r2SCAN on HSE06 geometries predicts that a C–C defect pair (CO–CAl) in corundum (alumina) (charge 0, spin 1/2, about C1 symmetry, nucleus: O with 4 Al at 1.86 to 1.98 Å, 2.78 Å from the atom with the most spin) has a quadrupole coupling eQVzz/h of ¹⁷O of 2.18 MHz and a net spin on the atom (in its Voronoi cell) of 0.038 electrons.
r2SCAN on HSE06 geometries gives a vacancy of O next to a vacancy of O in rutile GeO2 (space group P42/mnm) (charge +1, spin 1/2, about C2h symmetry, nucleus: O with 3 Ge at 1.86 to 1.97 Å, 1.97 Å from the atom with the most spin, mean of 4 alike) a quadrupole coupling eQVzz/h of ¹⁷O of 7.19 MHz and a net spin on the atom (in its Voronoi cell) of 0.045 electrons.
r2SCAN on HSE06 geometries predicts that Y on Ti's site next to interstitial H in anatase TiO2 (space group I41/amd) (charge +1, spin 1/2, about Cs symmetry, nucleus: O with 3 Ti at 1.92 to 1.99 Å, 2.69 Å from the atom with the most spin, mean of 2 alike) (remark: a lower, rearranged state exists; the sign means little, as η is near 1) has a quadrupole coupling eQVzz/h of ¹⁷O of 1.06 MHz.
r2SCAN on HSE06 geometries predicts that a Se-for-O substitution (SeO) in m-hafnium oxide (charge +3, spin 1/2, on the O site with 3 Hf at a mean 2.08 Å, about C1 symmetry, nucleus: O with 1 Se at 1.93 Å and 3 Hf at 2.17 to 2.30 Å, 1.93 Å from the atom with the most spin) (remark: this charge is never the stable one) has a quadrupole coupling eQVzz/h of ¹⁷O of -5.98 MHz and a net spin on the atom (in its Voronoi cell) of 0.141 electrons.
r2SCAN on HSE06 geometries gives a N–F defect pair (NO–FO) in HfSiO4 (hafnium silicate) (space group No. 141) (charge -1, spin 1/2, about Cs symmetry, nucleus: O with 1 Si at 1.65 Å and 2 Hf at 2.08 to 2.25 Å, 1.65 Å from the atom with the most spin, mean of 2 alike) (remark: this charge is never the stable one; the sign means little, as η is near 1) a quadrupole coupling eQVzz/h of ¹⁷O of 2.53 MHz.
PBEsol on HSE06 geometries gives an Ir-for-Si substitution (IrSi) in quartz (silica) (space group No. 154) (charge -2, spin 1/2, about C1 symmetry, nucleus: O with 1 Si at 1.58 Å and 1 Ir at 2.03 Å, 2.03 Å from the atom with the most spin) (remark: the sign means little, as η is near 1) a quadrupole coupling eQVzz/h of ¹⁷O of 3.38 MHz.
r2SCAN on HSE06 geometries predicts that a vacancy–Sc defect pair (VO–ScHf) in ordered Hf0.5Zr0.5O2 (space group No. 7) (polar orthorhombic phase, Hf and Zr in alternate (001) planes, charge 0, spin 1/2, on the O site with 2 Hf and 1 Zr at a mean 2.11 Å, about C1 symmetry, nucleus: O with 2 Zr at 2.05 to 2.16 Å and 1 Hf at 2.10 Å, 4.84 Å from the atom with the most spin) has a quadrupole coupling eQVzz/h of ¹⁷O of 1.20 MHz and a net spin on the atom (in its Voronoi cell) of 0.040 electrons.
r2SCAN on HSE06 geometries gives a vacancy–Ca defect pair (VO–CaZr) in monoclinic zirconia (charge -1, spin 1/2, on the O site with 3 Zr at a mean 2.09 Å, about C1 symmetry, nucleus: O with 4 Zr at 2.10 to 2.27 Å, 4.97 Å from the atom with the most spin) a quadrupole coupling eQVzz/h of ¹⁷O of -0.74 MHz and a net spin on the atom (in its Voronoi cell) of 0.010 electrons.
r2SCAN on HSE06 geometries predicts that a Fe–Ca defect pair (FeGa–CaGa) in monoclinic gallium oxide (charge -1, spin 5/2, on the Ga site with 6 O at a mean 2.00 Å and the Ga site with 6 O at a mean 2.00 Å, about C1 symmetry, nucleus: O with 2 Ga at 1.83 to 1.85 Å and 1 Fe at 1.99 Å, 1.99 Å from the atom with the most spin) has a quadrupole coupling eQVzz/h of ¹⁷O of 5.85 MHz and a net spin on the atom (in its Voronoi cell) of 0.108 electrons.
r2SCAN on HSE06 geometries predicts that a Ru-for-Sn substitution (RuSn) in rutile tin dioxide (charge +1, spin 3/2, about D2h symmetry, nucleus: O with 3 Sn at 2.05 to 2.07 Å, 3.62 Å from the atom with the most spin, mean of 4 alike) has a quadrupole coupling eQVzz/h of ¹⁷O of 6.49 MHz and a net spin on the atom (in its Voronoi cell) of 0.002 electrons.
r2SCAN on HSE06 geometries predicts that Ca on Y's site next to Ca on Y's site in cubic Y2O3 (space group Ia-3) (charge -1, spin 1/2, on the Y site with 6 O at a mean 2.28 Å and the Y site with 6 O at a mean 2.28 Å, about C1 symmetry, nucleus: O with 3 Y at 2.25 to 2.28 Å and 1 Ca at 2.31 Å, 2.93 Å from the atom with the most spin) (remark: this charge is never the stable one) has a quadrupole coupling eQVzz/h of ¹⁷O of -1.09 MHz and a net spin on the atom (in its Voronoi cell) of 0.075 electrons.
r2SCAN on HSE06 geometries predicts that an O–Si defect pair (O_{i}–Si_{La}) in hexagonal lanthanum oxide (space group No. 164) (charge 0, spin 1/2, about C1 symmetry, nucleus: O with 1 Si at 1.66 Å and 3 La at 2.63 to 2.79 Å, 4.63 Å from the atom with the most spin) (remark: this charge is never the stable one) has a quadrupole coupling eQVzz/h of ¹⁷O of -3.05 MHz and a net spin on the atom (in its Voronoi cell) of 0.022 electrons.